Computed values

We ran DFT (r2SCAN) on a dilute Sc solute in VHfB₄ [P6/mmm] and found that its heat of solution of Sc is -3.46 eV, its heat of solution of Sc at saturation is -0.48 eV and its change of volume by one atom of Sc is -0.7 Å³.